optB86b-vdW run on Sb3Te2Se2 [C2/m], (110) surface, d_slab = 12.2 Å finished: density of states within about 0.2 eV of the Fermi level = 0.290 states/eV per atom
LDA run on Ag2SiSe3 [Cmc21], (100) surface, d_slab = 12.0 Å finished: ionization energy = 5.62 eV
r2SCAN+D3(BJ) run on zirconium(IV) oxide [C2/m], neutral Zr-site vacancy (site 1 of 2), 36 atoms/cell finished: net spin moment of the cell = 4 μB, largest spin moment on one atom = 0.846 μB
r2SCAN run on VW2GeSi5 [Fmm2], (010) surface, d_slab = 20.4 Å finished: mean distance to the nearest neighbour = 2.547 Å, distance between the film's outermost nuclei = 18.31 Å, shortest distance between two atoms = 2.474 Å
GFN1-xTB (tight binding) run on NbMoSe4 [R3m] (remark: doubtful: it relaxed to a cell whose proportions differ from the given one's by over 8%) finished: density of states within about 0.4 eV of the Fermi level = 0.605 states/eV per atom
WC run on Sr4SnP [P4/mmm], (101) surface, d_slab = 17.4 Å finished: computed band gap = 0.00 eV
r2SCAN run on Cs3Au2Br [P4/mmm], (110) surface, d_slab = 8.9 Å finished: electron affinity = 1.79 eV
PET-MAD-S 1.6+D3(BJ) (machine-learned potential) run on FrAgSnCl5F [P1] (remark: doubtful: it relaxed to a cell whose proportions differ from the given one's by over 8%) finished: energy of formation = -1.56 eV/atom
rMS-RPBEl run on Sc5Al3 [I4/mmm], (100) surface, d_slab = 10.9 Å (remark: doubtful: it includes the strain energy of another functional's geometry) finished: surface energy = 1.20 J/m2
r2SCAN+D3(BJ) run on Sc5CuS8 [F-43m], neutral Sc-site vacancy (6-fold site), 28 atoms/cell (remark: doubtful: the moment doesn't fit the electron count, so bands are partly filled on this k-mesh) finished: net spin moment of the cell = 2.667 μB, largest spin moment on one atom = 0.347 μB
PBEsol run on YTi6Sn4 [R-3m], (10-11) surface, d_slab = 14.5 Å finished: work function = 3.88 eV
PBEsol run on Cd6S2Se3Te [P31m], (10-10) surface, 19.3 Å film finished: ionization energy = 5.69 eV
LDA run on LaAt3 [Cmcm], two-dimensional crystal, 2-layer stack finished: ionization energy = 5.54 eV
r2SCAN run on Cu2ZnAsS4 [I-42m], Te-on-S substitution, on 1 of 16 sublattice sites finished: substitution energy = 0.74 eV
PBEsol run on KCaSbI6 [P312], (11-20) surface, d_slab = 7.8 Å finished: surface energy = 0.16 J/m2
LDA run on Pd2AgSb [Fm-3m] (remark: doubtful: it includes the strain energy of another functional's geometry) finished: energy of formation = -0.29 eV/atom
MACE-MPA-0 (machine-learned potential) run on BiTeO3I [P21/c] (remark: doubtful: it includes the strain energy of another functional's geometry) finished: energy of formation = -1.17 eV/atom
r2SCAN run on CoNi4O8 [C2/m] finished: lattice constant a = 9.738 Å, lattice constant b = 5.607 Å, lattice constant c = 5.698 Å
HSE06 run on Ca3PdIn3Sn2 [P-62m] finished: density of states within about 0.2 eV of the Fermi level = 0.228 states/eV per atom
optPBE-vdW run on Ti2VSi2Ge [Cmmm], (010) surface, d_slab = 12.8 Å finished: work function = 4.02 eV
r2SCAN run on Ta6WMo [I4/mmm], (100) surface, d_slab = 11.4 Å finished: mean distance to the nearest neighbour = 2.747 Å, distance between the film's outermost nuclei = 9.035 Å, shortest distance between two atoms = 2.692 Å
r2SCAN+SOC run on Ta3W [R-3m] finished: density of states within about 0.4 eV of the Fermi level = 1.034 states/eV per atom
SevenNet-l3i5 (machine-learned potential) run on BeZnGe2As4 [I-42m], Te substituting for As, 1 in 16 finished: substitution energy = 0.05 eV
PBEsol run on In2Ga2Al3Sb7 [P1], Si-on-Sb substitution (site 3 of 7), on 1 of 14 sublattice sites finished: substitution energy = 0.85 eV